{"compound": "hydroxyl-covered m-HfO2(-111) with terminal OH at 2.3/nm², bridging OH at 2.3/nm² and H2O at 2.3/nm²", "system": "S atom (in SH; bonded to H, and to Hf of the surface; accepting 2 H bonds from O) of reacted H2S (split into SH (on Hf) and H (on O)), coverage 0.76 per nm²", "method": "r2SCAN on r2SCAN+rVV10 geometries", "remark": "other products may be lower", "net Bader charge of the sulfur atom in the ground state [e]": -0.62, "Bader atomic charge q(S) in the core-hole final state, hole charge counted [e]": -0.33, "adsorbate Bader electron gain in the core-hole state (overstates charge transfer)": 0.28}
{"compound": "ZrSi2", "space_group": "Cmcm", "system": "interstitial S diffusion, at rest S takes a site of Si and pushes that atom out, at the highest saddle for diffusion along [100], S next to 4 Si and 3 Zr, host Si displaced off the lattice sites", "method": "r²SCAN", "Bader charge on S [e]": -1.18, "QTAIM atomic basin volume of S [Å^3]": 19.1}
{"compound": "Ni3Al", "space_group": "Pm-3m", "system": "V_Al–S complex, S next to 12 Ni", "method": "r²SCAN", "remark": "run without spin, though r2SCAN would give the crystal moments", "Bader charge on S [e]": -0.56, "QTAIM atomic basin volume of S [Å^3]": 13.5}
{"compound": "Cu(111) (clean surface)", "system": "S atom (bonded to H and C, and to Cu of the surface) of intact adsorbed HexSH, coverage 0.67 per nm²", "method": "r2SCAN on r2SCAN+rVV10 geometries", "net Bader charge of the sulfur atom in the ground state [e]": 0.01, "Bader atomic charge q(S) in the core-hole final state, hole charge counted [e]": -0.12, "adsorbate Bader electron gain in the core-hole state (overstates charge transfer)": 0.57}